Computed values

Compound, Symmetry, Case, Method, Remark, Result
Ag2Al2TeS3, C2, Te_Al center, r2SCAN with HSE06 band edges, -, N_unpaired (q = +1) 0.00; N_unpaired (q = 0) 1; N_unpaired (q = -1) 0.00; N_unpaired (q = -2) 1
InAsSe3, Cmc2_1, "N_Se center, 4a site at (0, 0.42, 0.32)", r2SCAN+rVV10 with HSE06 band edges, -, acceptor ionization energy (0/−) 0.01 eV; (0/−) level's depth below the conduction band minimum 1.21 eV
MgCd4S5, I-4, In on Cd's site, r2SCAN+rVV10 with HSE06 band edges, -, (+/0) level relative to the valence band maximum 2.54 eV; donor ionization energy (+/0) 0.04 eV
MoTe2(0 0 1) slab, Cmce, "Te-terminated, with Mo, pattern: 1 of 2 that end so beneath", r2SCAN+rVV10, -, outward shift δz of outer Te atoms with respect to mid-slab 0.00 Å
Na3BS3(0 0 1) slab, C2/c, "terminated by half a plane of Na, with BS3 beneath", r²SCAN, -, height of occupied surface states above the valence-band maximum (VBM) 0.15 eV; tensile surface stress τ averaged over in-plane directions -0.3 N/m
Sb4(P2Se6)3(0 0 1) slab, P2_1/c, "Se-terminated, with Se beneath, from the bulk band edges", r2SCAN+rVV10, -, electron affinity (EA) 4.16 eV
Li3NbO4, I-43m, W on Nb's site, DD-RSH-CAM, -, "0–0 transition energy for hole capture starting from charge state 0 5.08 eV; relaxation energy for hole capture in charge state 0 1.32 eV; mean energy of the phonons coupled to hole capture by a centre of charge 0 87 meV; lower bound on the electron–phonon coupling strength (Huang–Rhys S) for hole capture at defect charge 0 15.3; classical barrier height E_b for nonradiative h⁺ capture at q = 0 2.66 eV; E_em (radiative h⁺ capture, initial charge 0) 3.76 eV"
rhombohedral LaAlO3, R-3c, V_O–V_O, HSE06, -, spin magnetic moment in the +4 charge state 0 μB; spin magnetic moment in the +2 charge state 0 μB; spin magnetic moment in the +1 charge state 1 μB; spin magnetic moment in the 0 charge state 0 μB
Ca2SnO4, Pbam, "Al_Sn center, growth conditions giving the lowest defect formation energy", r2SCAN with HSE06 band edges, -, defect formation energy E^f for a mid-gap Fermi level 1.16 eV
InSe2(1 1 -2) slab, C2/m, "terminated by 2 Se, with In beneath, from the bulk band edges", HSE06, -, ionization potential 5.98 eV
CaAl2Si2-type BaMg2As2, -, Cr_Mg center, r2SCAN+rVV10 with HSE06 band edges, -, N_unpaired (q = +2) 2; N_unpaired (q = +1) 3; N_unpaired (q = 0) 4; N_unpaired (q = -1) 5
SrSc2S4, Pnma, "Li_Sr center, growth conditions giving the lowest defect formation energy", r2SCAN with HSE06 band edges, further charges may be stable, charge-state +1 formation energy (E_F at the VB maximum) 1.61 eV; charge-state 0 formation energy (E_F at the VB maximum) 1.46 eV; charge-state -1 formation energy (E_F at the VB maximum) 1.56 eV